Calculated properties

compound  symmetry  system  theory  result
HfIrGa₅  P4/mmm  -  HSE06 hybrid DFT  lowest ω_opt(Γ) (< 0 if imaginary) 76.06 1/cm
TiSeTe  P3m1  using the MnSeTe cell parameters  DFT-LDA  electronic DOS in a window of about ±0.2 eV centered on the Fermi energy 0.455 states/eV per atom; mean carrier speed at the Fermi energy 2.507 10⁵ m/s
MgSe₂  Pnnm  using the MgTe₂ cell parameters  DFT (PBEsol)  calculated band-gap energy 0.54 eV
Cs₂TeCl₄I₂  I4/mmm  pressurized to 4.5 GPa  DFT (PBEsol)  static dielectric constant ε0 9.8